Relaxed structures from a DFT study of the reaction AlMe2(OiPr) → AlMe(OiPr)* + Me* (dissociative adsorption) on bare anatase TiO2(101)

They can include metastable forms, forms that only their symmetry keeps from distorting, and reference structures, such as a clean host or a free molecule. Many lattices were held, and may come from another functional. Learned potentials proposed many of the starting structures, and made any amorphous part.

A slab (1 Al, 5 C, 13 H, 97 O and 48 Ti atoms), relaxed in r2SCAN+rVV10 with the first 36 atoms held:
164
Lattice="11.3252 0 0 0 10.2475 0 0 0 32.5" pbc="T T F"
O 3.773 1.525 6
O 7.548 1.525 6
O 11.323 1.525 6
O 1.886 6.649 6
O 5.661 6.649 6
O 9.436 6.649 6
O 1.886 3.627 6.66
O 5.661 3.627 6.66
O 9.436 3.627 6.66
O 3.773 8.751 6.66
O 7.548 8.751 6.66
O 11.323 8.751 6.66
Ti 3.774 3.12 6.878
Ti 7.549 3.12 6.878
Ti 11.324 3.12 6.878
Ti 1.886 8.243 6.878
Ti 5.661 8.243 6.878
Ti 9.436 8.243 6.878
Ti 3.773 0.345 7.408
Ti 7.548 0.345 7.408
Ti 11.323 0.345 7.408
O 3.773 5.083 7.402
O 7.548 5.083 7.402
O 11.324 5.083 7.402
Ti 1.885 5.469 7.408
Ti 5.66 5.469 7.408
Ti 9.435 5.469 7.408
O 1.886 10.207 7.402
O 5.661 10.207 7.402
O 9.436 10.207 7.402
O 3.774 2.171 8.378
O 7.549 2.171 8.378
O 11.324 2.171 8.378
O 1.886 7.295 8.378
O 5.661 7.295 8.378
O 9.436 7.295 8.378
O 7.551 10.168 9.447
O 1.883 5.033 9.464
O 5.658 5.035 9.455
O 9.437 5.038 9.456
O 3.774 10.171 9.451
O 11.323 10.169 9.451
Ti 3.766 1.676 10.317
Ti 7.551 1.675 10.319
Ti 11.324 1.675 10.321
Ti 1.887 6.774 10.316
Ti 5.663 6.787 10.309
Ti 9.439 6.795 10.323
O 1.883 2.076 10.373
O 5.66 2.072 10.37
O 9.436 2.076 10.374
O 0.002 7.19 10.371
O 3.776 7.191 10.371
O 7.548 7.191 10.367
O 1.887 8.69 10.93
O 5.663 8.689 10.932
O 9.438 8.689 10.933
O 3.77 3.565 10.956
O 7.548 3.564 10.956
O 11.322 3.564 10.967
Ti 1.883 3.946 11.039
Ti 5.658 3.936 11.009
Ti 9.436 3.958 11.002
Ti 0.006 9.071 10.985
Ti 3.772 9.069 10.985
Ti 7.548 9.072 10.98
O 0.005 0.613 11.845
O 3.759 0.626 11.847
O 7.545 0.611 11.839
O 1.892 5.734 11.848
O 5.671 5.731 11.84
O 9.438 5.742 11.847
O 0 8.664 12.949
O 3.774 8.675 12.934
O 7.558 8.662 12.948
O 1.89 3.529 13.017
O 5.641 3.52 12.98
O 9.429 3.548 12.978
Ti 3.756 0.231 13.795
Ti 7.549 0.208 13.797
Ti 11.318 0.206 13.799
Ti 1.892 5.293 13.815
Ti 5.671 5.318 13.773
Ti 9.447 5.329 13.826
O 0.003 5.71 13.849
O 1.879 0.605 13.908
O 5.653 0.606 13.864
O 9.433 0.585 13.869
O 3.783 5.7 13.853
O 7.558 5.708 13.856
O 7.555 2.082 14.415
O 11.307 2.082 14.432
O 1.893 7.213 14.403
O 5.668 7.204 14.408
O 9.442 7.204 14.442
Ti 3.775 7.592 14.436
Ti 9.433 2.489 14.5
Ti 0.016 7.597 14.467
Ti 7.549 7.605 14.465
O 3.764 2.069 14.558
Ti 1.858 2.474 14.637
Ti 5.665 2.454 14.55
O 5.702 4.262 15.337
O 11.311 9.347 15.337
O 3.78 9.354 15.302
O 7.531 9.359 15.335
O 1.881 4.295 15.389
O 9.472 4.25 15.381
O 9.406 2.014 16.445
O 0.036 7.093 16.423
O 7.549 7.12 16.431
O 3.768 7.155 16.391
O 5.817 2.047 16.497
O 1.688 2.125 16.545
O 3.799 4.37 17.195
Ti 5.668 3.914 17.277
Ti 11.273 8.938 17.349
Ti 3.762 8.991 17.282
O 9.4 9.33 17.341
Ti 1.989 3.824 17.395
Ti 9.483 3.839 17.424
O 7.564 4.225 17.449
Ti 7.554 8.931 17.367
O 1.855 9.337 17.375
O 5.679 9.394 17.368
O 0.051 4.193 17.538
O 3.745 0.608 17.799
Ti 9.424 1.057 17.934
Ti 0.05 6.174 17.942
Ti 3.786 6.244 17.914
Ti 7.57 6.176 17.936
Ti 5.698 0.981 18.022
O 11.259 0.529 18.09
Ti 1.873 0.899 18.082
O 5.673 5.717 18.144
O 9.463 5.683 18.142
O 7.55 0.536 18.233
O 1.934 5.703 18.207
O 3.804 7.869 18.747
O 9.443 2.643 18.828
O 2.509 2.722 18.839
O 5.31 2.845 18.75
O 7.553 7.787 18.802
O 11.294 7.79 18.787
O 5.044 0.805 19.942
Al 3.99 2.36 19.885
C 1.758 0.505 20.175
H 1.522 9.683 20.237
H 6.224 9.444 20.38
H 0.916 1.093 20.551
H 2.614 0.68 20.836
C 5.718 10.243 20.937
H 7.436 1.311 20.959
H 3.98 9.019 21.305
H 3.138 4.149 21.489
C 3.834 3.307 21.573
C 6.747 0.84 21.664
H 4.801 3.71 21.894
C 4.702 9.614 21.867
H 6.255 1.625 22.246
H 7.328 0.216 22.35
H 4.171 0.133 22.441
H 3.463 2.677 22.389
H 5.216 8.96 22.577

A slab (1 Al, 5 C, 13 H, 97 O and 48 Ti atoms), relaxed in r2SCAN+rVV10 with the first 36 atoms held:
164
Lattice="11.3252 0 0 0 10.2475 0 0 0 32.5" pbc="T T F"
O 3.773 1.525 6
O 7.548 1.525 6
O 11.323 1.525 6
O 1.885 6.649 6
O 5.661 6.649 6
O 9.436 6.649 6
O 1.886 3.627 6.66
O 5.661 3.627 6.66
O 9.436 3.627 6.66
O 3.773 8.751 6.66
O 7.548 8.751 6.66
O 11.323 8.751 6.66
Ti 3.774 3.12 6.878
Ti 7.549 3.12 6.878
Ti 11.324 3.12 6.878
Ti 1.886 8.243 6.878
Ti 5.661 8.243 6.878
Ti 9.436 8.243 6.878
Ti 3.773 0.345 7.408
Ti 7.548 0.345 7.408
Ti 11.323 0.345 7.408
O 3.773 5.083 7.402
O 7.548 5.083 7.402
O 11.323 5.083 7.402
Ti 1.885 5.469 7.408
Ti 5.66 5.469 7.408
Ti 9.435 5.469 7.408
O 1.886 10.207 7.402
O 5.661 10.207 7.402
O 9.436 10.207 7.402
O 3.773 2.171 8.378
O 7.549 2.171 8.378
O 11.324 2.171 8.378
O 1.886 7.295 8.378
O 5.661 7.295 8.378
O 9.436 7.295 8.378
O 5.661 5.04 9.448
O 1.886 5.04 9.452
O 9.437 5.04 9.452
O -0.001 10.156 9.461
O 3.771 10.161 9.451
O 7.55 10.161 9.45
Ti -0.001 1.652 10.317
Ti 3.773 1.668 10.321
Ti 7.549 1.667 10.32
Ti 1.885 6.792 10.321
Ti 5.662 6.792 10.321
Ti 9.438 6.791 10.322
O 1.884 2.064 10.372
O 5.661 2.066 10.367
O 9.438 2.064 10.373
O 3.773 7.192 10.369
O 7.549 7.192 10.37
O 11.324 7.191 10.374
O 3.772 3.562 10.94
O 7.55 3.562 10.938
O 11.324 3.561 10.94
O 5.661 8.686 10.949
Ti 1.881 3.946 10.99
Ti 5.661 3.946 10.985
Ti 9.441 3.945 10.99
O 1.885 8.684 10.952
O 9.437 8.685 10.952
Ti 3.772 9.073 10.99
Ti 7.549 9.072 10.991
Ti 11.323 9.062 11.023
O 3.775 0.608 11.842
O 7.547 0.608 11.842
O 1.878 5.733 11.847
O 5.662 5.729 11.84
O 9.443 5.734 11.847
O -0.001 0.6 11.85
O 1.884 3.529 12.955
O 5.661 3.525 12.952
O 9.436 3.529 12.956
O 11.324 8.634 13.003
O 3.763 8.65 12.96
O 7.561 8.65 12.959
Ti 3.773 0.188 13.812
Ti 7.548 0.189 13.811
Ti 11.323 0.158 13.804
Ti 1.884 5.316 13.808
Ti 5.662 5.311 13.805
Ti 9.439 5.316 13.808
O 1.884 0.567 13.859
O 5.661 0.571 13.856
O 9.438 0.568 13.857
O 3.77 5.698 13.859
O 7.552 5.698 13.857
O 11.324 5.704 13.888
O 3.773 2.067 14.428
O 7.549 2.066 14.429
O 11.324 2.067 14.423
O 5.662 7.195 14.408
Ti 1.877 2.458 14.469
Ti 5.66 2.468 14.477
Ti 9.444 2.458 14.47
O 1.885 7.183 14.477
O 9.437 7.183 14.475
Ti 3.775 7.592 14.481
Ti 7.548 7.592 14.481
Ti -0.001 7.568 14.597
O 1.876 4.217 15.343
O 5.66 4.221 15.339
O 9.447 4.217 15.343
O 3.772 9.352 15.349
O 7.55 9.352 15.348
O 11.323 9.367 15.377
O 1.884 1.974 16.42
O 5.661 1.969 16.431
O 9.439 1.975 16.419
O 3.822 7.11 16.42
O 7.501 7.11 16.421
O 11.323 7.139 16.548
Ti 1.918 3.821 17.353
Ti 5.661 3.788 17.387
Ti 9.404 3.821 17.353
O 3.787 4.183 17.355
O 7.536 4.184 17.356
O 11.324 4.24 17.423
Ti 3.771 8.94 17.387
Ti 7.549 8.94 17.387
Ti 11.323 8.944 17.364
O 1.888 9.338 17.386
O 5.661 9.33 17.385
O 9.434 9.338 17.386
Ti 1.884 1.044 17.93
Ti 5.661 1.025 17.935
Ti 9.437 1.044 17.929
Ti 3.797 6.16 17.915
Ti 7.526 6.16 17.915
O 1.933 5.658 18.083
O 9.389 5.657 18.087
Ti 11.324 6.053 18.122
O 3.773 0.529 18.16
O 7.548 0.53 18.16
O 11.323 0.552 18.162
O 5.661 5.625 18.174
O 5.661 2.63 18.805
O 1.902 2.657 18.784
O 9.42 2.656 18.784
O 3.777 7.756 18.791
O 7.545 7.757 18.791
O -0.001 7.894 18.895
H 0.006 3.738 20.035
O 0.002 5.792 20.083
Al 0.005 7.544 20.693
C 0.001 4.525 20.795
H 2.149 4.525 20.993
H 9.176 4.521 20.969
H 8.764 7.632 21.048
H 2.57 7.59 21.062
H 1.859 9.155 21.421
C 1.698 8.072 21.513
C 9.644 8.076 21.522
H 9.51 9.165 21.469
C 1.264 4.429 21.625
C 10.055 4.426 21.611
H 1.305 3.456 22.12
H 10.009 3.452 22.105
H 1.29 5.209 22.392
H 10.018 5.206 22.377
H 9.612 7.823 22.588
H 1.715 7.856 22.587

A slab (1 Al, 5 C, 13 H, 97 O and 48 Ti atoms), relaxed in r2SCAN+rVV10 with the first 36 atoms held:
164
Lattice="11.3252 0 0 0 10.2475 0 0 0 32.5" pbc="T T F"
O 3.773 1.525 6
O 7.548 1.525 6
O 11.323 1.525 6
O 1.885 6.649 6
O 5.661 6.649 6
O 9.436 6.649 6
O 1.886 3.627 6.66
O 5.661 3.627 6.66
O 9.436 3.627 6.66
O 3.773 8.751 6.66
O 7.548 8.751 6.66
O 11.323 8.751 6.66
Ti 3.774 3.12 6.878
Ti 7.549 3.12 6.878
Ti 11.324 3.12 6.878
Ti 1.886 8.243 6.878
Ti 5.661 8.243 6.878
Ti 9.436 8.243 6.878
Ti 3.773 0.345 7.408
Ti 7.548 0.345 7.408
Ti 11.323 0.345 7.408
O 3.773 5.083 7.402
O 7.548 5.083 7.402
O 11.323 5.083 7.402
Ti 1.885 5.469 7.408
Ti 5.66 5.469 7.408
Ti 9.435 5.469 7.408
O 1.886 10.207 7.402
O 5.661 10.207 7.402
O 9.436 10.207 7.402
O 3.773 2.171 8.378
O 7.549 2.171 8.378
O 11.324 2.171 8.378
O 1.886 7.295 8.378
O 5.661 7.295 8.378
O 9.436 7.295 8.378
O 7.548 10.164 9.448
O 1.886 5.033 9.461
O 5.659 5.038 9.451
O 9.438 5.038 9.45
O 3.773 10.164 9.452
O 11.324 10.164 9.452
Ti 0 1.668 10.322
Ti 3.772 1.669 10.322
Ti 7.549 1.669 10.32
Ti 1.886 6.776 10.316
Ti 5.66 6.791 10.32
Ti 9.437 6.792 10.321
O 1.886 2.068 10.372
O 5.66 2.069 10.369
O 9.437 2.069 10.369
O 0.001 7.189 10.372
O 3.771 7.189 10.372
O 7.548 7.191 10.366
O 7.548 3.563 10.947
O 1.886 8.685 10.939
O 5.659 8.687 10.938
O 9.437 8.687 10.939
O 0 3.561 10.951
O 3.772 3.561 10.95
Ti 1.886 3.939 11.023
Ti 5.66 3.948 10.991
Ti 9.437 3.949 10.99
Ti 0.003 9.07 10.989
Ti 3.769 9.07 10.989
Ti 7.548 9.07 10.985
O 0.006 0.61 11.847
O 3.765 0.61 11.847
O 7.548 0.606 11.84
O 1.886 5.724 11.85
O 5.662 5.732 11.842
O 9.434 5.732 11.841
O 1.886 3.512 13.002
O 5.649 3.528 12.958
O 9.446 3.529 12.959
O -0.001 8.655 12.956
O 3.773 8.655 12.956
O 7.548 8.65 12.952
Ti 0 0.195 13.808
Ti 3.77 0.194 13.808
Ti 7.546 0.189 13.804
Ti 1.886 5.285 13.803
Ti 5.661 5.316 13.81
Ti 9.436 5.314 13.811
O 1.885 0.582 13.888
O 5.657 0.576 13.858
O 9.439 0.577 13.858
O 0 5.694 13.856
O 3.771 5.695 13.856
O 7.548 5.697 13.856
O 7.547 2.074 14.407
O 1.885 7.192 14.426
O 5.66 7.192 14.43
O 9.436 7.192 14.429
O 3.772 2.062 14.475
O 11.324 2.062 14.475
Ti 5.66 2.472 14.482
Ti 9.433 2.47 14.481
Ti 0.007 7.585 14.47
Ti 3.764 7.584 14.47
Ti 7.549 7.594 14.477
Ti 1.884 2.446 14.596
O 5.66 4.231 15.347
O 9.437 4.231 15.348
O 0.006 9.343 15.343
O 3.762 9.343 15.343
O 7.548 9.347 15.339
O 1.884 4.246 15.375
O 5.707 1.99 16.421
O 9.388 1.989 16.42
O 3.771 7.102 16.421
O 7.547 7.096 16.43
O 11.324 7.102 16.421
O 1.883 2.02 16.547
Ti 1.886 3.829 17.36
Ti 5.658 3.82 17.387
Ti 9.436 3.821 17.385
O 3.774 4.22 17.382
O 7.547 4.211 17.384
O 11.32 4.218 17.386
Ti 7.546 8.916 17.387
Ti 11.291 8.949 17.354
Ti 3.801 8.95 17.354
O 5.672 9.313 17.355
O 9.421 9.312 17.356
O 1.884 9.371 17.423
Ti 5.681 1.04 17.916
Ti 9.412 1.04 17.915
Ti 3.771 6.173 17.931
Ti 7.547 6.153 17.935
Ti 11.323 6.171 17.93
O 3.818 0.538 18.088
O 11.275 0.539 18.088
Ti 1.884 0.938 18.123
O 7.546 0.507 18.174
O 1.885 5.68 18.162
O 5.659 5.657 18.162
O 9.434 5.658 18.159
O 5.661 2.639 18.79
O 9.429 2.638 18.789
O 3.784 7.786 18.786
O 7.543 7.759 18.804
O 11.307 7.785 18.785
O 1.893 2.78 18.892
H 1.875 8.882 20.034
O 1.882 0.688 20.088
Al 1.894 2.443 20.692
C 1.866 9.667 20.796
H 11.04 9.681 20.946
H 10.649 2.611 21.022
H 4.012 9.645 21.019
H 4.46 2.47 21.102
H 3.755 4.053 21.379
C 0.215 3.017 21.509
C 3.583 2.976 21.516
H 0.124 4.112 21.467
C 0.585 9.571 21.597
C 3.118 9.56 21.64
H 0.525 8.593 22.08
H 3.143 8.587 22.138
H 0.548 0.097 22.371
H 3.143 0.094 22.405
H 0.161 2.756 22.573
H 3.582 2.809 22.6

A slab (1 Al, 5 C, 13 H, 97 O and 48 Ti atoms), relaxed in r2SCAN+rVV10 with the first 36 atoms held:
164
Lattice="11.3252 0 0 0 10.2475 0 0 0 32.5" pbc="T T F"
O 3.773 1.525 6
O 7.548 1.525 6
O 11.323 1.525 6
O 1.885 6.649 6
O 5.661 6.649 6
O 9.436 6.649 6
O 1.886 3.627 6.66
O 5.661 3.627 6.66
O 9.436 3.627 6.66
O 3.773 8.751 6.66
O 7.548 8.751 6.66
O 11.323 8.751 6.66
Ti 3.774 3.12 6.878
Ti 7.549 3.12 6.878
Ti 11.324 3.12 6.878
Ti 1.886 8.243 6.878
Ti 5.661 8.243 6.878
Ti 9.436 8.243 6.878
Ti 3.773 0.345 7.408
Ti 7.548 0.345 7.408
Ti 11.323 0.345 7.408
O 3.773 5.083 7.402
O 7.548 5.083 7.402
O 11.323 5.083 7.402
Ti 1.885 5.469 7.408
Ti 5.66 5.469 7.408
Ti 9.435 5.469 7.408
O 1.886 10.207 7.402
O 5.661 10.207 7.402
O 9.436 10.207 7.402
O 3.773 2.171 8.378
O 7.549 2.171 8.378
O 11.324 2.171 8.378
O 1.886 7.295 8.378
O 5.661 7.295 8.378
O 9.436 7.295 8.378
O 1.886 5.047 9.445
O 5.663 5.046 9.448
O 9.435 5.044 9.448
O -0.001 10.158 9.457
O 3.775 10.155 9.469
O 7.548 10.16 9.456
Ti 3.778 1.64 10.317
Ti 7.547 1.668 10.323
Ti 11.321 1.664 10.323
Ti 1.888 6.807 10.307
Ti 5.66 6.799 10.319
Ti 9.435 6.799 10.319
O 1.887 2.062 10.368
O 5.66 2.063 10.372
O 9.436 2.065 10.37
O 0 7.199 10.369
O 3.772 7.199 10.375
O 7.549 7.2 10.369
O 3.774 3.566 10.922
O 7.548 3.564 10.931
O 11.324 3.564 10.926
Ti 1.893 3.934 10.969
Ti 5.654 3.947 10.983
Ti 9.436 3.949 10.982
O 1.886 8.686 10.965
O 5.662 8.687 10.964
O 9.437 8.688 10.96
Ti 7.548 9.078 11.002
Ti 11.324 9.076 11.007
Ti 3.776 9.064 11.054
O 7.55 0.611 11.847
O 11.323 0.608 11.849
O 1.891 5.739 11.837
O 5.654 5.739 11.84
O 9.439 5.737 11.838
O 3.774 0.609 11.858
O 1.889 3.534 12.927
O 5.655 3.541 12.942
O 9.439 3.539 12.948
O 3.772 8.647 13.014
O 0 8.652 12.988
O 7.546 8.658 12.979
Ti 1.889 5.365 13.746
Ti 3.783 0.143 13.824
Ti 7.548 0.196 13.824
Ti 11.317 0.186 13.825
Ti 5.663 5.335 13.796
Ti 9.435 5.332 13.798
O 7.549 5.727 13.849
O 1.889 0.569 13.862
O 5.66 0.572 13.866
O 9.437 0.575 13.867
O -0.001 5.724 13.857
O 3.771 5.716 13.887
O -0.001 2.076 14.414
O 3.773 2.081 14.415
O 7.55 2.079 14.414
Ti 1.897 2.449 14.422
Ti 5.652 2.475 14.46
Ti 9.436 2.482 14.469
O 1.883 7.19 14.49
O 5.663 7.196 14.48
O 9.436 7.202 14.454
Ti 7.548 7.608 14.509
Ti 11.318 7.604 14.531
Ti 3.779 7.566 14.658
O 1.87 4.23 15.29
O 5.686 4.235 15.319
O 9.428 4.239 15.329
O 0.003 9.371 15.377
O 3.776 9.375 15.4
O 7.549 9.371 15.373
O 1.879 2.01 16.415
O 5.66 2.001 16.404
O 9.441 2 16.424
O 3.784 7.139 16.544
O 7.571 7.137 16.455
O 11.28 7.14 16.486
Ti 1.898 3.949 17.185
Ti 5.654 3.862 17.339
O 11.315 4.244 17.328
O 3.781 4.283 17.276
Ti 9.436 3.843 17.366
O 7.551 4.24 17.351
Ti 3.778 8.91 17.418
Ti 0.007 8.974 17.431
Ti 7.546 8.97 17.423
O 5.656 9.344 17.441
O 1.892 9.408 17.419
O 9.45 9.363 17.437
Ti 1.913 1.091 17.917
Ti 5.647 1.079 17.916
Ti 9.442 1.075 17.935
Ti 7.556 6.184 17.949
Ti 11.299 6.186 17.998
O 7.547 0.574 18.149
O 1.863 5.683 18.055
O 0.021 0.601 18.176
O 3.771 0.592 18.159
O 5.688 5.683 18.168
O 9.43 5.665 18.19
Ti 3.781 6.116 18.259
O 5.632 2.691 18.763
O 9.441 2.683 18.794
O 1.99 2.805 18.783
O 0.03 7.808 18.843
O 7.548 7.79 18.828
O 3.738 7.818 18.889
O 3.596 5.085 20.011
H 11.114 4.418 20.1
Al 2.284 3.767 20.333
H 6.308 4.943 20.606
H 0.747 5.862 20.575
C 0.627 4.779 20.717
H 5.249 7.252 20.811
H 3.778 1.817 21.111
H 5.428 3.512 21.155
C 5.592 4.571 21.344
C 4.3 5.358 21.277
H 3.587 7.401 21.412
C 2.924 2.357 21.539
C 4.516 6.837 21.508
H 2.119 1.62 21.664
H 0.275 4.661 21.749
H 3.625 4.991 22.065
H 6.035 4.691 22.337
H 3.211 2.669 22.548
H 4.902 6.97 22.523

A slab (1 Al, 5 C, 13 H, 97 O and 48 Ti atoms), relaxed in r2SCAN+rVV10 with the first 36 atoms held:
164
Lattice="11.3252 0 0 0 10.2475 0 0 0 32.5" pbc="T T F"
O 3.773 1.525 6
O 7.548 1.525 6
O 11.323 1.525 6
O 1.886 6.649 6
O 5.661 6.649 6
O 9.436 6.649 6
O 1.886 3.627 6.66
O 5.661 3.627 6.66
O 9.436 3.627 6.66
O 3.773 8.751 6.66
O 7.548 8.751 6.66
O 11.323 8.751 6.66
Ti 3.774 3.12 6.878
Ti 7.549 3.12 6.878
Ti 11.324 3.12 6.878
Ti 1.886 8.243 6.878
Ti 5.661 8.243 6.878
Ti 9.436 8.243 6.878
Ti 3.773 0.345 7.408
Ti 7.548 0.345 7.408
Ti 11.323 0.345 7.408
O 3.773 5.083 7.402
O 7.548 5.083 7.402
O 11.324 5.083 7.402
Ti 1.885 5.469 7.408
Ti 5.66 5.469 7.408
Ti 9.435 5.469 7.408
O 1.886 10.207 7.402
O 5.661 10.207 7.402
O 9.436 10.207 7.402
O 3.774 2.171 8.378
O 7.549 2.171 8.378
O 11.324 2.171 8.378
O 1.886 7.295 8.378
O 5.661 7.295 8.378
O 9.436 7.295 8.378
O 5.659 5.039 9.45
O 9.438 5.038 9.45
O 7.548 10.164 9.448
O 1.886 5.034 9.461
O 3.773 10.165 9.452
O 11.324 10.165 9.452
Ti 0 1.67 10.321
Ti 3.773 1.67 10.321
Ti 7.549 1.671 10.32
Ti 1.886 6.777 10.316
Ti 5.66 6.794 10.32
Ti 9.437 6.794 10.321
O 1.886 2.069 10.372
O 5.661 2.07 10.369
O 9.437 2.07 10.369
O 0 7.19 10.371
O 3.771 7.191 10.371
O 7.548 7.193 10.366
O 7.549 3.563 10.949
O 1.886 8.686 10.941
O 5.659 8.688 10.94
O 9.437 8.687 10.94
O 0 3.562 10.951
O 3.772 3.562 10.951
Ti 1.886 3.939 11.023
Ti 5.66 3.951 10.99
Ti 9.437 3.95 10.99
Ti 0.003 9.071 10.99
Ti 3.768 9.071 10.99
Ti 7.548 9.072 10.985
O 0.006 0.612 11.846
O 3.766 0.612 11.847
O 7.548 0.607 11.839
O 1.885 5.726 11.849
O 5.662 5.734 11.841
O 9.435 5.734 11.841
O 1.886 3.515 13
O 5.65 3.531 12.958
O 9.447 3.531 12.958
O -0.001 8.656 12.956
O 3.772 8.656 12.955
O 7.548 8.652 12.953
Ti 0 0.197 13.807
Ti 3.771 0.197 13.807
Ti 7.548 0.192 13.804
Ti 1.885 5.288 13.8
Ti 5.661 5.318 13.809
Ti 9.436 5.318 13.81
O 1.886 0.585 13.886
O 5.657 0.579 13.858
O 9.439 0.579 13.857
O 0 5.698 13.855
O 3.77 5.698 13.855
O 7.548 5.7 13.854
O 7.548 2.076 14.407
O 1.885 7.194 14.427
O 5.66 7.194 14.431
O 9.436 7.194 14.431
O -0.001 2.064 14.475
O 3.772 2.064 14.474
Ti 5.661 2.474 14.48
Ti 9.434 2.473 14.481
Ti 0.006 7.587 14.471
Ti 3.764 7.587 14.471
Ti 7.548 7.597 14.477
Ti 1.885 2.448 14.594
O 5.659 4.234 15.346
O 9.436 4.235 15.346
O 0.008 9.347 15.343
O 3.763 9.347 15.343
O 7.548 9.351 15.338
O 1.885 4.249 15.374
O 5.707 1.994 16.419
O 9.389 1.993 16.419
O 0 7.107 16.422
O 3.771 7.106 16.421
O 7.547 7.1 16.43
O 1.886 2.023 16.545
Ti 1.884 3.835 17.355
Ti 5.658 3.824 17.384
Ti 9.436 3.825 17.384
O 3.775 4.224 17.383
O 7.547 4.215 17.383
O 11.32 4.225 17.383
Ti 7.547 8.92 17.386
Ti 3.802 8.954 17.355
Ti 11.293 8.955 17.355
O 5.673 9.316 17.355
O 9.423 9.317 17.355
O 1.885 9.375 17.424
Ti 5.682 1.044 17.915
Ti 9.413 1.045 17.915
Ti 3.772 6.176 17.931
Ti 7.547 6.157 17.935
Ti 11.323 6.177 17.932
O 3.819 0.542 18.088
O 11.277 0.543 18.089
Ti 1.885 0.945 18.123
O 7.547 0.511 18.173
O 1.885 5.684 18.16
O 5.66 5.661 18.162
O 9.434 5.661 18.16
O 5.663 2.641 18.788
O 9.432 2.643 18.789
O 3.786 7.79 18.786
O 7.549 7.763 18.804
O 11.31 7.79 18.786
O 1.882 2.785 18.887
O 1.888 0.7 20.09
H 1.892 8.894 20.059
Al 1.887 2.457 20.686
C 1.897 9.688 20.812
H 10.645 2.552 21.049
H 4.047 9.684 20.979
H 11.074 9.675 21.019
H 4.456 2.537 21.073
H 0.071 4.098 21.407
H 3.718 4.103 21.369
C 0.202 3.011 21.504
C 3.573 3.021 21.499
C 0.638 9.593 21.648
C 3.171 9.601 21.625
H 3.217 8.636 22.136
H 0.605 8.626 22.157
H 0.609 0.137 22.404
H 3.211 0.147 22.378
H 0.171 2.802 22.58
H 3.584 2.845 22.582
